Simulation summary

With rev-vdW-DF2, we obtain for Cd2 Ge1 Se4 [I$\bar{4}$, no. 82] (remark: doubtful: it includes the strain energy of another functional's geometry) an energy relative to the Aem2 phase of -58.68 meV atom⁻¹.